DFT results

[r²SCAN] Sc4PdIn3 (space group P4/mmm): lattice constant a = 3.309 Å, c lattice constant = 15.54 Å
[r²SCAN] ZrAg5 (space group P4/mmm), cadmium-on-silver substitution (site 3 of 3), 1 of 20 replaced: lattice constant a = 2.985 Å, c lattice constant = 12.26 Å, mean dopant–neighbour distance over the 12 closest atoms = 2.993 Å, atomic volume change ΔΩ/Ω_0 = 0.644 %
[r²SCAN] La2ZnPtO6 (space group C2/m), lithium-on-zinc substitution, 1 of 4 replaced: lattice constant a = 9.738 Å, b = 5.541 Å, c lattice constant = 5.677 Å, mean dopant–neighbour distance over the 6 closest atoms = 2.063 Å, atomic volume change ΔΩ/Ω_0 = -0.720 %
[r²SCAN] SrRu2IrGa4 (space group R-3m), Ni substituting for Ir, 1 in 4: lattice constant a = 4.209 Å, c lattice constant = 27.67 Å, mean dopant–neighbour distance over the 8 closest atoms = 2.556 Å, atomic volume change ΔΩ/Ω_0 = -0.732 %
[r²SCAN] Cu3PSe4 (space group I-42m), silicon-on-phosphorus substitution, 1 of 4 replaced: lattice constant a = 5.487 Å, c lattice constant = 10.88 Å, mean dopant–neighbour distance over the 4 closest atoms = 2.302 Å, atomic volume change ΔΩ/Ω_0 = 0.089 %
[r²SCAN] RbGaBr6 (space group P1), Cl substituting for Br (site 1 of 6), 5.56% Cl: lattice constant a = 6.352 Å, b = 6.845 Å, c lattice constant = 7.427 Å, mean separation between the doped site and its nearest neighbour (NN) = 2.186 Å, atomic volume change ΔΩ/Ω_0 = -0.814 %
[r²SCAN] MgPb2SnTe4 (space group P2/m), Au substituting for Pb (site 1 of 2), 1 in 8: lattice constant a = 7.689 Å, b = 4.453 Å, c lattice constant = 7.729 Å, mean dopant–neighbour distance over the 6 closest atoms = 3.049 Å, atomic volume change ΔΩ/Ω_0 = -2.717 %
[HSE] Sr2ZnNAs (space group P2_1/m): lattice constant a = 6.928 Å, b = 4.027 Å, c lattice constant = 8.590 Å, theoretical density = 4.803 g/cc, average nearest-neighbour interatomic distance = 2.287 Å, cell angle beta (conventional cell) = 108.0 °